{"formula": "bare Ru(0001)", "case": "reaction TiBr4 → TiBr3* + Br* at a full inhibitor layer of (dimethylamino)trimethylsilane (bound by SiMe3(NMe2) → SiC5H14N* + ½ H2; 1.9 per nm²), 1.57 nm² cell", "xc": "rev-vdW-DF2//r2SCAN+rVV10", "remark": "not checked against measurements; the inhibitors move aside, over an unknown barrier; the top may be a constrained point on the way into the layer", "TS energy relative to separated reactants [eV]": -0.26, "change in transition-state energy on inhibition, inhibited minus uninhibited, most favourable site on each surface [eV]": 3.48}
{"formula": "amorphous SiO2 with 4.1 OH per nm²", "case": "reaction O-H* + RuCpEt(CO)2 → O-Ru(C5H5)(CO)2* + C2H6 (RuCpEt(CO)2 = dicarbonyl(cyclopentadienyl)(ethyl)ruthenium) at a full inhibitor layer of bis(dimethylamino)dimethylsilane (bound by SiMe2(NMe2)2 + H* → SiC4H12N* + C2H7N; 2.1 per nm²), less one molecule per cell,, 1.45 nm² cell", "xc": "optB88-vdW//r2SCAN+rVV10", "remark": "not checked against measurements; one patch of a glass that a learned potential made; the reference layer relaxed to a lower form; the slab has a lower form", "TS energy relative to separated reactants [eV]": 0.85, "activation energy from the adsorbed state [eV]": 1.87, "change in transition-state energy on inhibition, inhibited minus uninhibited, most favourable site on each surface [eV]": 1.01, "E(adsorbed products) − E(separated reactants) [eV]": -0.93, "reaction energy including product desorption, relative to the separated reactants [eV]": -0.55}
{"formula": "bare Cu(110) surface", "case": "reaction Ru(tmm)(CO)3 → Ru(CO)3* + tmm* (Ru(tmm)(CO)3 = tricarbonyl(trimethylenemethane)ruthenium) at a full inhibitor layer of aniline (bound by aniline → C6H6N* + ½ H2; 3.7 per nm²), 1.08 nm² periodic slab model", "xc": "optB88-vdW//r2SCAN+rVV10", "remark": "not checked against measurements; a surface atom is drawn up, over an unknown barrier; from a constrained structure, not a true saddle", "TS energy relative to separated reactants [eV]": 3.41, "activation energy from the adsorbed state [eV]": 4.17, "change in transition-state energy on inhibition, inhibited minus uninhibited, most favourable site on each surface [eV]": 5.17}
{"formula": "a-HfO2 with an OH site density of 6.7 sites/nm²", "case": "reaction Hf(NMe2)4 → HfC8H24N4(H)* (in which the surface's O-H bond parts, with what it took from the surface in brackets; Hf(NMe2)4 = tetrakis(dimethylamido)hafnium) at a full inhibitor layer of FC6H4NH2 (bound by FC6H4NH2 + OH* → C6H5NF* + H2O; 3.3 per nm²), 1.19 nm² periodic slab model", "xc": "ωB97M-V//r2SCAN+rVV10", "remark": "not checked against measurements; one patch of a glass that a learned potential made", "TS energy relative to separated reactants [eV]": -0.53, "activation energy from the adsorbed state [eV]": 0.41, "E(adsorbed products) − E(separated reactants) [eV]": -0.89}
{"formula": "hydroxylated rutile SnO2 (110) slab with 4.7 terminal OH/nm² and 4.7 bridging OH/nm²", "case": "reaction O-H* + HfCp(NMe2)3 → O-Hf(NMe2)3* + CpH (with further changes of bonds; HfCp(NMe2)3 = (cyclopentadienyl)tris(dimethylamido)hafnium), 1.29 nm² periodic slab model", "xc": "HSE06-D3(BJ)//r2SCAN+rVV10", "remark": "r2SCAN+rVV10 missed its lab check on barriers; a higher saddle may lie on the way; a lower path may exist; sensitive to the slab's thickness", "TS energy relative to separated reactants [eV]": 0.03}
{"formula": "bare Co(0001) surface", "case": "reaction CoCp(CO)2 → Co(C5H5)(CO)* + CO* (CoCp(CO)2 = dicarbonyl(cyclopentadienyl)cobalt) at a full inhibitor layer of acetylacetone (enol) (bound by Hacac → C5H7O2* + ½ H2; 2.7 per nm²), 1.47 nm² periodic slab model", "xc": "r2SCAN+rVV10", "remark": "not checked against measurements; from a constrained structure, not a true saddle; the inhibitors move aside, over an unknown barrier; the top may be a constrained point on the way into the layer", "TS energy relative to separated reactants [eV]": 0.95, "change in transition-state energy on inhibition, inhibited minus uninhibited, most favourable site on each surface [eV]": 3.48}
{"formula": "clean (100) surface of TiN", "case": "reaction RuCpEt(CO)2 → Ru(C5H5)Et(CO)* + CO* (RuCpEt(CO)2 = dicarbonyl(cyclopentadienyl)(ethyl)ruthenium) at a full inhibitor layer of butanethiol (bound by BuSH → C4H9S* + ½ H2; 5.6 per nm²), 1.78 nm² periodic slab model", "xc": "rev-vdW-DF2//r2SCAN+rVV10", "remark": "not checked against measurements; a structure isn't fully relaxed; from a constrained structure, not a true saddle; other bonds change too; the reference layer relaxed to a lower form", "TS energy relative to separated reactants [eV]": 5.39, "change in transition-state energy on inhibition, inhibited minus uninhibited, most favourable site on each surface [eV]": 5.59}
{"formula": "bare W(110)", "case": "reaction Hf(NMe2)4 → Hf(NMe2)3* + NMe2* (Hf(NMe2)4 = tetrakis(dimethylamido)hafnium) at a full inhibitor layer of 1-hexene (bound by BuCHCH2 → C6H11* + ½ H2; 3.4 per nm²), less one molecule per cell,, 1.48 nm² cell", "xc": "r2SCAN+rVV10", "remark": "not checked against measurements", "TS energy relative to separated reactants [eV]": 0.96, "activation energy from the adsorbed state [eV]": 1.90, "change in transition-state energy on inhibition, inhibited minus uninhibited, most favourable site on each surface [eV]": 4.55, "E(adsorbed products) − E(separated reactants) [eV]": 0.79}
{"formula": "a-Al2O3 with an OH site density of 7.2 sites/nm²", "case": "reaction O-H* + MoCl5 → O-MoCl4* + HCl at a full inhibitor layer of benzoic acid (bound by PhCOOH + OH* → C7H5O2* + H2O; 4.5 per nm²), 1.11 nm² periodic slab model", "xc": "rev-vdW-DF2//r2SCAN+rVV10", "remark": "not checked against measurements; from a constrained structure, not a true saddle; one patch of a glass that a learned potential made; the slab has a lower form", "TS energy relative to separated reactants [eV]": 4.35, "activation energy from the adsorbed state [eV]": 4.84, "change in transition-state energy on inhibition, inhibited minus uninhibited, most favourable site on each surface [eV]": 5.37}
{"formula": "clean NiSi(010) facet (space group No. 62 in the Pnma setting, shortest lattice vector b)", "case": "reaction [C4H9S]* + MoO2Cl2 → Cl* + [C4H9S]MoO2Cl at a full inhibitor layer of butanethiol (bound by BuSH → C4H9S* + H*; 4.4 per nm²), 1.13 nm² periodic slab model", "xc": "optB88-vdW//r2SCAN+rVV10", "remark": "not checked against measurements; from a constrained structure, not a true saddle; the products lie above the transition state; the slab has a lower form; the top is only an upper limit; the top may be a constrained point on the way into the layer", "TS energy relative to separated reactants [eV]": -0.38}
{"formula": "a-Si3N4 with an areal density of 4.3 per nm² for NH2 and 4.3 per nm² for NH", "case": "reaction N-H* + HfCl4 → N-HfCl3* + HCl at a full inhibitor layer of phenol (bound by phenol → C6H5O* + H*; 1.7 per nm²), 1.16 nm² periodic slab model", "xc": "optB88-vdW//r2SCAN+rVV10", "remark": "not checked against measurements; its edge-sharing tetrahedra may be unusually reactive; one patch of a glass that a learned potential made; the slab has a lower form", "TS energy relative to separated reactants [eV]": -1.36, "activation energy from the adsorbed state [eV]": 0.59, "change in transition-state energy on inhibition, inhibited minus uninhibited, most favourable site on each surface [eV]": -0.13, "E(adsorbed products) − E(separated reactants) [eV]": -2.02, "reaction energy including product desorption, relative to the separated reactants [eV]": -0.92}
{"formula": "bare Mo(110) surface", "case": "reaction [C4H9S]* + MoO2Cl2 → Cl* + [C4H9S]MoO2Cl* at a full inhibitor layer of butanethiol (bound by BuSH → C4H9S* + ½ H2; 5.9 per nm²), less one molecule per cell,, 1.54 nm² periodic slab model", "xc": "optB88-vdW//r2SCAN+rVV10", "remark": "not checked against measurements; the top may be a constrained point on the way into the layer; the top of the way in, as none of the reaction's own was located", "TS energy relative to separated reactants [eV]": -0.22}
{"formula": "bare Ta(110) surface", "case": "reaction [C6H5N]H* + HfCl4 → [C6H5N]HfCl3* + HCl at a full inhibitor layer of aniline (bound by aniline → C6H6N* + ½ H2; 2.4 per nm²), 1.23 nm² periodic slab model", "xc": "optB88-vdW//r2SCAN+rVV10", "remark": "not checked against measurements", "TS energy relative to separated reactants [eV]": 0.37, "activation energy from the adsorbed state [eV]": 1.28, "reaction energy including product desorption, relative to the separated reactants [eV]": -0.24}
{"formula": "bare Rh(111)", "case": "reaction [C6H6N]* + HfCl4 → Cl* + [C6H6N]HfCl3 at a full inhibitor layer of aniline (bound by aniline → C6H6N* + ½ H2; 3.0 per nm²), 0.99 nm² cell", "xc": "r2SCAN+rVV10", "remark": "not checked against measurements; from a constrained structure, not a true saddle; r2SCAN+rVV10's magnetism here may be an artefact", "TS energy relative to separated reactants [eV]": -0.87, "activation energy from the adsorbed state [eV]": 0.19}
{"formula": "hexagonal-phase La2O3(0001) hydroxylated to 10.0 OH groups/nm²", "case": "reaction [C4H9S]* + MoO2Cl2 → Cl* + [C4H9S]MoO2Cl at a full inhibitor layer of butanethiol (bound by BuSH + OH* → C4H9S* + H2O; 5.8 per nm²), 1.20 nm² periodic slab model", "xc": "optB88-vdW//r2SCAN+rVV10", "remark": "not checked against measurements; from a constrained structure, not a true saddle; the constraint may raise the top; the slab has a lower form; the surface has many forms, and lower ones may exist", "TS energy relative to separated reactants [eV]": 1.08, "activation energy from the adsorbed state [eV]": 1.46}
{"formula": "disordered RuO2/Ru(0001) with 3.8 OH nm⁻², a stand-in for ruthenium's native oxide", "case": "reaction Ru(tmm)(CO)3 → Ru(tmm)(CO)2* + CO (Ru(tmm)(CO)3 = tricarbonyl(trimethylenemethane)ruthenium) at a full inhibitor layer of acetylacetone (enol) (bound by Hacac + OH* → C5H7O2* + H2O; 2.5 per nm²), 1.57 nm² periodic slab model", "xc": "r2SCAN+rVV10", "remark": "not checked against measurements; from a constrained structure, not a true saddle; its electronic state is in doubt; one patch of a glass that a learned potential made; the constraint may raise the top; the true top may be higher", "TS energy relative to separated reactants [eV]": 0.47, "activation energy from the adsorbed state [eV]": 1.46, "change in transition-state energy on inhibition, inhibited minus uninhibited, most favourable site on each surface [eV]": 0.15}